Computed values

RPBE gives interstitial H at the coincidence interface of tetragonal MoSi2(110) with TiN(001) (one solute atom per 1.06 nm², matched at 6:12 surface cells, rotated by 1.7°, TiN strained by 2.7% and -3.8%) (remark: the same calculation in r2SCAN missed its lab check; an idealized interface, with no sites tried inside the TiN) a ΔW<sub>sep</sub> per solute atom (Rice-Wang), solute on the TiN fracture surface, negative for embrittlement of 0.13 eV.

PBEsol predicts that Mn segregated at the Σ7 (321)[-111] symmetric tilt grain boundary in fcc Cu (one solute atom per 0.96 nm²) (remark: only its sign in r2SCAN was checked against measurements) has a solute-induced change in the work of separation per solute atom in the Rice-Wang model, lowest-energy site on either fracture surface (negative = embrittling) of 0.37 eV.

r2SCAN predicts that Re at a Σ = 13 (431)[-111] symmetric tilt GB in body-centred cubic Mo (one solute atom per 1.01 nm²) (remark: only its sign was checked against measurements) has a change in ideal work of separation per segregant atom, Rice-Wang thermodynamic model, segregant remaining at its as-fractured site (negative if embrittling) of 0.41 eV and a change in the Griffith work of interfacial separation due to the solute (solute left at the site where cleavage finds it) of 0.06 J m⁻².

PBEsol predicts that the Σ3 [1-10](111) symmetric tilt grain boundary in NiAl of CsCl type, doped with B on an interstitial site (one solute atom per 0.57 nm²) (remark: not checked against measurements) has a solute-induced change in the work of separation per solute atom in the Rice-Wang model, lowest-energy site on either fracture surface (negative = embrittling) of -1.08 eV.